DFT results

| Crystal | Symmetry | Functional | Debye temperature from elastic wave velocities [K] | observed |
|---|---|---|---|---|
| Zr3VC4 | Cmmm | hybrid DFT (HSE06) | 778.9 | - |
| Cs4Cu3Ag | #25 | DFT-PBEsol | 104.1 | - |
| CsBrCl2 | R-3m | DFT-PBEsol | 136.7 | - |
| Mg5S4Se | I4/mmm | DFT (r2SCAN) | 536.6 | - |
| CsRb2Br3 | #164 | DFT (LDA) | 137.6 | - |
| LaCuGa2 | R-3m | hybrid DFT (HSE06) | 315.0 | - |
| Ti2Rh | #139 | DFT (r2SCAN) | 474.7 | Ti2Rh (phase not stated): Debye temperature 478 K (calorimetric) |
| BaSn3Te4 | Cmmm | DFT-PBEsol | 192.4 | - |
| CuAgB2Se4 | #2 | PET-OMat-S (machine-learned potential) | 214.2 | - |
| TaRh | Pnma | DFT-PBEsol | 311.1 | - |
| TaW4N5 | Amm2 | DFT-PBEsol | 526.9 | - |
| CaMgH2N2 | Pnnm | PET-OMat-S (machine-learned potential) | 663.7 | - |
| CaGa2Se2Te2 | #66 | DFT-PBEsol | 197.0 | - |
| Na2Li2BaP2 | #166 | hybrid DFT (HSE06) | 369.9 | - |
| AgCuAl2Te4 | #121 | DFT-PBEsol | 213.9 | - |
| CdMg6S7 | R3m | DFT-PBEsol | 316.9 | - |
| CsRbCa2P2 | #99 | DFT-PBEsol | 205.5 | - |
| NbRuCo2 | #123 | hybrid DFT (HSE06) | 546.1 | - |
| Ta2GaC | #160 | DFT-PBEsol | 428.2 | - |
| CaAuAg | #44 | hybrid DFT (HSE06) | 161.9 | - |
| CuAu-ordered AlGaN2 | P-4m2 | PET-OMAD-S (machine-learned potential) | 707.6 | - |
| VNi | #123 | hybrid DFT (HSE06) | 513.4 | - |
| YGaCO | #166 | HSE12 | 599.8 | - |
| Ta2WMoP4 | #38 | DFT-PBEsol | 489.9 | - |